Calculated properties

the gas-phase ion-pair formation e⁻ + Sn(NMe2)4 → Sn(NMe2)3⁻ + NMe2⁺ (rearranged) + e⁻ by ωB97M-V//ωB97X-D3(BJ) (remark: not checked against measurements) -> thermochemical threshold energy at 0 K 5.87 eV
the gas-phase dissociative electron attachment e⁻ + MoCl5(hmds) → MoCl5⁻ + hmds, hmds: bis(trimethylsilyl)amido by r2SCAN-D4//ωB97X-D3(BJ) (remark: not checked against measurements; the double hybrid and the other functionals disagree) -> thermochemical threshold energy at 0 K -2.48 eV
gas-phase dissociative ionization e⁻ + Hf(NMe2)3(NSi2H6) → Hf(NMe2)2(NSi2H6) + NMe2⁺ (rearranged) + 2 e⁻ by PBE0-D3(BJ)//ωB97X-D3(BJ) (remark: not checked against measurements) -> thermochemical threshold energy at 0 K 9.88 eV
gas-phase dissociative electron attachment e⁻ + Hf(allyl)(NMe2)3 → Hf(allyl)(NMe2)2 + NMe2⁻ by PBE0-D3(BJ)//ωB97X-D3(BJ) (remark: not checked against measurements) -> thermochemical threshold energy at 0 K 2.94 eV
the gas-phase dissociative electron attachment e⁻ + BMe2(CH2Ph) → BMe(CH2Ph) + CH3⁻ by CCSD(T)//ωB97X-D3(BJ) (remark: not checked against measurements) -> thermochemical threshold energy at 0 K 4.37 eV
gas-phase dissociative electron attachment e⁻ + MgCp(NHtBu) → Mg(NHtBu)⁻ + Cp by B2GP-PLYP-D3(BJ)//ωB97X-D3(BJ) (remark: not checked against measurements) -> thermochemical threshold energy at 0 K 2.60 eV
gas-phase ion-pair formation e⁻ + GaMe2(iBu) → GaMe2⁻ + iBu⁺ (rearranged) + e⁻ by CCSD(T)//ωB97X-D3(BJ) (remark: not checked against measurements) -> thermochemical threshold energy at 0 K 8.72 eV
gas-phase ion-pair formation e⁻ + GeH3(hmds) → GeH2(hmds)⁺ + H⁻ + e⁻, hmds: bis(trimethylsilyl)amido by r2SCAN-D4//ωB97X-D3(BJ) (remark: not checked against measurements) -> thermochemical threshold energy at 0 K 8.95 eV
gas-phase dissociative ionization e⁻ + In(OH)(Me-amd)2 → In(OH)(Me-amd)⁺ + Me-amd + 2 e⁻, Me-amd: N,N'-dimethylacetamidinato by ωB97M-V//ωB97X-D3(BJ) (remark: not checked against measurements) -> thermochemical threshold energy at 0 K 9.42 eV
gas-phase dissociative electron attachment e⁻ + PtCpMe3 → PtMe3 + Cp⁻ by B2GP-PLYP-D3(BJ)//ωB97X-D3(BJ) (remark: not checked against measurements) -> thermochemical threshold energy at 0 K 1.64 eV
gas-phase dissociative ionization e⁻ + Sb(OH)(OiPr)2 → Sb(OiPr)2 + OH⁺ + 2 e⁻ by ωB97M-V//ωB97X-D3(BJ) (remark: not checked against measurements) -> thermochemical threshold energy at 0 K 16.80 eV
the gas-phase ion-pair formation e⁻ + HfMe(NMe2) → HfMe⁻ + NMe2⁺ (rearranged) + e⁻ by PBE0-D3(BJ)//ωB97X-D3(BJ) (remark: not checked against measurements; the spin-orbit correction may lower a closed shell slightly too much) -> thermochemical threshold energy at 0 K 9.57 eV
reaction LaCl3(CO)(g) + e⁻ → LaCl2(CO)⁻(g) + Cl(g) by ωB97M-V//ωB97X-D3(BJ) (remark: not checked against measurements) -> thermochemical threshold energy at 0 K 3.86 eV
gas-phase dissociative electron attachment e⁻ + SnMe3(NSi2H6) → SnMe3⁻ + NSi2H6 by CCSD(T)//ωB97X-D3(BJ) (remark: not checked against measurements) -> thermochemical threshold energy at 0 K 2.28 eV
gas-phase ion-pair formation e⁻ + HfF2(NMe2)2 → HfF2(NMe2)⁻ + NMe2⁺ (rearranged) + e⁻ by ωB97M-V//ωB97X-D3(BJ) (remark: not checked against measurements) -> thermochemical threshold energy at 0 K 9.07 eV
formation of the NH3⁺/Ru(CO)3⁻ ion pair in electron collisions with free Ru(CO)3(NH3) molecules by CCSD(T)//ωB97X-D3(BJ) (remark: not checked against measurements; some of this molecule's thresholds have a large triples correction) -> thermochemical threshold energy at 0 K 9.85 eV
gas-phase dissociative ionization e⁻ + CoFCl(tmeda) → CoFCl⁺ + tmeda + 2 e⁻, tmeda: tetramethylethylenediamine by ωB97M-V//ωB97X-D3(BJ) (remark: not checked against measurements) -> thermochemical threshold energy at 0 K 13.22 eV
gas-phase dissociative electron attachment e⁻ + PdCpH → PdCp⁻ (rearranged) + H by r2SCAN-D4//ωB97X-D3(BJ) (remark: not checked against measurements) -> thermochemical threshold energy at 0 K 1.27 eV
gas-phase dissociative electron attachment e⁻ + Ni(OH)(hfac) → Ni(hfac)⁻ + OH, hfac: hexafluoroacetylacetonato by PBE0-D3(BJ)//ωB97X-D3(BJ) (remark: not checked against measurements; the double hybrid and the other functionals disagree; a ground state's spin is unsure) -> thermochemical threshold energy at 0 K 1.85 eV
gas-phase dissociative ionization e⁻ + LaCl3(py) → LaCl2(py)⁺ (rearranged) + Cl + 2 e⁻, py: pyridine by ωB97M-V//ωB97X-D3(BJ) (remark: not checked against measurements) -> thermochemical threshold energy at 0 K 10.44 eV
gas-phase dissociative electron attachment e⁻ + PtHMe(cod) → PtH(cod)⁻ (rearranged) + CH3, cod: 1,5-cyclooctadiene by r2SCAN-D4//ωB97X-D3(BJ) (remark: not checked against measurements) -> thermochemical threshold energy at 0 K 1.89 eV
gas-phase dissociative electron attachment e⁻ + TiCpBr2 → TiBr2 + Cp⁻ by CCSD(T)//ωB97X-D3(BJ) (remark: not checked against measurements; some of this molecule's thresholds have a large triples correction) -> thermochemical threshold energy at 0 K 2.47 eV
gas-phase dissociative ionization e⁻ + SiEt3Cl → SiEt2Cl + C2H5⁺ + 2 e⁻ by CCSD(T)//ωB97X-D3(BJ) (remark: not checked against measurements) -> thermochemical threshold energy at 0 K 11.91 eV
gas-phase dissociative ionization e⁻ + Co(iPr-amd)2 → Co(iPr-amd)⁺ + iPr-amd + 2 e⁻, iPr-amd: N,N'-diisopropylacetamidinato by PBE0-D3(BJ)//ωB97X-D3(BJ) (remark: not checked against measurements) -> thermochemical threshold energy at 0 K 9.93 eV
gas-phase ion-pair formation e⁻ + LaCl2(NEt2) → LaCl(NEt2)⁺ (rearranged) + Cl⁻ + e⁻ by r2SCAN-D4//ωB97X-D3(BJ) (remark: not checked against measurements) -> thermochemical threshold energy at 0 K 6.74 eV
gas-phase ion-pair formation e⁻ + Ni(NMe2)2 → Ni(NMe2)⁻ + NMe2⁺ (rearranged) + e⁻ by PBE0-D3(BJ)//ωB97X-D3(BJ) (remark: not checked against measurements; a ground state's spin is unsure) -> thermochemical threshold energy at 0 K 7.90 eV
reaction La(OAc)3(g) + e⁻ → La(OAc)2⁻(g) + OAc(g) by ωB97M-V//ωB97X-D3(BJ) (remark: not checked against measurements) -> thermochemical threshold energy at 0 K 5.73 eV
gas-phase dissociative ionization e⁻ + ScCl3(PMe3) → ScCl2(PMe3) + Cl⁺ + 2 e⁻ by PBE0-D3(BJ)//ωB97X-D3(BJ) (remark: not checked against measurements) -> thermochemical threshold energy at 0 K 18.35 eV
gas-phase dissociative ionization e⁻ + TeMe(NiPr2) → Te(NiPr2)⁺ + CH3 + 2 e⁻ by ωB97M-V//ωB97X-D3(BJ) (remark: not checked against measurements; a ground state's spin is unsure; spin-contaminated) -> thermochemical threshold energy at 0 K 9.22 eV
gas-phase dissociative ionization e⁻ + SiEt(NMe2)3 → SiEt(NMe2)2 + NMe2⁺ (rearranged) + 2 e⁻ by r2SCAN-D4//ωB97X-D3(BJ) (remark: not checked against measurements) -> thermochemical threshold energy at 0 K 9.75 eV
gas-phase dissociative ionization e⁻ + Ge(OH)(iPr-amd) → Ge(OH) + iPr-amd⁺ (rearranged) + 2 e⁻, iPr-amd: N,N'-diisopropylacetamidinato by ωB97M-V//ωB97X-D3(BJ) (remark: not checked against measurements) -> thermochemical threshold energy at 0 K 9.22 eV
the gas-phase dissociative electron attachment e⁻ + Si(iBu)F3 → SiF3⁻ + iBu by CCSD(T)//ωB97X-D3(BJ) (remark: not checked against measurements) -> thermochemical threshold energy at 0 K 1.86 eV